Computed values

According to PBEsol ΔSCF on HSE06 geometries, an In atom (bonded to 4 O at 2.02 to 2.15 Å; 2.9 Å from the defect's centre; 2.5 Å into the amorphous InGa3Zn2O8 from the interface) at an O vacancy with added N (charge +4; spin moment 1 μB; at the interface) in a stack of amorphous HfO2 on amorphous InGa3Zn2O8 (remark: atoms' shifts narrowly missed their lab check; one small model of the interface; includes a wider rearrangement of the stack; atoms move off their sites) has a ΔE<sub>init</sub>(In 3d) relative to the mean binding energy inside defect-free a-InGa<sub>3</sub>Zn<sub>2</sub>O<sub>8</sub> of 0.73 eV and an In 3d binding energy shift arising from final-state effects, relative to the average line inside the amorphous InGa<sub>3</sub>Zn<sub>2</sub>O<sub>8</sub> in the absence of the defect of -0.08 eV.